DFT results

1. Ni2Ga2O5 (C2/m): r2SCAN+U crystal density 6.29 g cm⁻³, E_hull (compound itself excluded from the hull) 32 meV atom⁻¹
2. Fe2CuO4 (#74): r2SCAN+U crystal density 5.34 g cm⁻³, E_hull (compound itself excluded from the hull) 40 meV atom⁻¹ [measured: Fe2CuO4 (spinel): density = 5.42 g/cm³ (293 K)]